First-principles data

TiHfAu (P-3m1, no. 164), at the lattice parameters of TiNbAu; r2SCAN+rVV10; theoretical band gap 0.0 eV
SrAl2B2O7 (R32, no. 155), at the lattice parameters of CaAl2B2O7; HSE12s; theoretical band gap 6.9 eV
ordered PbSe0.5Te0.25S0.25 (Cm, no. 8); LDA; theoretical band gap 0.2 eV
WSi3C4 (Amm2, no. 38), -1.5% (001) biaxial strain; rSCAN; theoretical band gap 0.0 eV
ferric selenide (R-3c, no. 167); PBEsol+SOC; theoretical band gap 0.0 eV
zinc blende gallium antimonide (F-43m, no. 216), +1.2% (111) biaxial strain; r2SCAN+rVV10; theoretical band gap 0.3 eV [measured: unstrained GaSb (zinc-blende, F-43m): band gap = 0.68 eV (direct)]
KCaI2Br (P1, no. 1); evGW0@r2SCAN; theoretical band gap 6.6 eV
Ba3Sc2O6 (I4/mmm, no. 139); DSH; theoretical band gap 4.9 eV